DFT results

At the rev-vdW-DF2 level, a subsurface C interstitial in CoSi(100) (Co/Si termination) (C areal density 1.3 nm⁻², energetically preferred site between 2.15 and 4.3 Å deep) (remark: this method missed its lab check on pure metals) shows a relative energy (on-surface carbon taken as zero) of 2.10 eV. At the RPBE on rescaled rev-vdW-DF2 geometries level, an interstitial C atom beneath the C54-TiSi$_{2}$(111) surface with Si termination (axes a < b < c, 1.5 C atoms/nm², most stable site 2.15 to 4.3 Å deep) (remark: the same calculation in rev-vdW-DF2 missed its lab check on pure metals; the clean surface is partly reconstructed; reference state: a host atom moved far off its site) shows a relative energy (on-surface carbon taken as zero) of 1.47 eV.